compound  symmetry  system  measured  method  calculated band gap [eV]
La3 Pt4 Sc1  P4/mmm  in the unit cell of Ca<sub>3</sub>ScPt<sub>4</sub>  -  HSE03  0.00
Al1 N2 Y1  C2/m  -  -  HSE06  2.12
Tl2SCl4Br2  I4/mmm  -  -  LDA  1.30
Ag8 Cu1 In3  P3m1  -  -  HSE06  0.00
LuBiO4  P21/c  -0.5% uniaxial strain along [001]  -  PBE0  3.13
epsilon-Cu<sub>3</sub>Sn  Pmmn  shear strain of +4.5% between the [010] and [100] directions  unstrained Cu3Sn (phase not stated): band gap = 0 eV (a metal, no gap)  r²SCAN  0.00
Mg2 O6 Sb1 Y1  R3  -  -  DD-r2SCANH  6.67
Ag1 Ba1 Cl6  R-3m  -  -  HSE06  0.00
As2 La1 Mg1 Ni2  P-3m1  -  -  HSE06  0.00
Cd5MgSe4Te2  P3m1  +1.6% uniaxial strain along [11-20]  -  HSE06  1.03
Hf1 N1 Ti2  Cmc2<sub>1</sub>  -  -  OFR2  0.00
Mg1 O7 Si2 Zr1  C2  -  -  r²SCAN  5.09
ordered Hf<sub>0.5</sub>Zr<sub>0.5</sub>CuGa  P-6m2  ordering with P-6m2 symmetry, 25% of pairs unlike  -  HISS  0.00
C4H4N8O2  P21/c  -1.2% uniaxial strain along [001]  -  HISS  3.98
Co4 Cu2 Ni1 Rh1  P4/mmm  in the unit cell of Ir<sub>2</sub>RhCo<sub>4</sub>Ni  -  HSE06  0.00
B7 In1 N8  Imm2  -  -  rev-vdW-DF2  0.00